First-principles data

GGA-PBEsol predicts that monoclinic Sr5TeS3Se [Cm, no. 8] has an E_form of -2.06 eV per atom.

r²SCAN+rVV10 predicts that MgRuGa [Pmmm] has an E_form of -0.22 eV per atom.